Compound & Symmetry & Theory & Modulus of rigidity (G) [GPa] & Young's modulus [GPa] \\
\hline
magnesium manganese fluoride MgMnF6 & R-3 & DFT-r2SCAN & 38 & 82 \\
Mn4CoSiB2 & C2/m & DFT-r2SCAN & 127 & 303 \\
cobalt palladium germanide CoPdGe & Cmcm & DFT-r2SCAN & 52 & 141 \\
GaGe14Bi & F-43m & DFT-r2SCAN & 45 & 110 \\
LiNbO3-type FeScO3 & - & DFT-r2SCAN & 82 & 214 \\
Ti-W compound TiW3 & Immm & DFT-r2SCAN & 94 & 251 \\
Y-Co-Ga compound YCoGa & Pnma & DFT-r2SCAN & 48 & 121 \\
Zr-Mn-Fe compound Zr2Mn3Fe & Ama2 & DFT-r2SCAN & 67 & 159 \\
hafnium telluride Hf2Te & P-3m1 & r²SCAN+D4 & 42 & 112 \\
niobium chromium aluminum carbide Nb12CrAl5C6 & P-62m & DFT-r2SCAN & 108 & 269 \\
manganese copper phosphide MnCuP & P-62m & DFT-r2SCAN & 41 & 109 \\
Y-Fe-Co compound YFeCo & Imma & DFT-r2SCAN & 49 & 126 \\